## H at an interstitial site in amorphous In-Sn-Zn oxide (In:Sn:Zn = 4:1:1 at. ratio), averaged over sites
DD-PBE0 results
remark: a learned potential made the glass; leaves out levels buried in the valence band, so may be too shallow
Kohn-Sham eigenvalue of the occupied H state minus E$_{CBM}$ (q = -1): -2.09 eV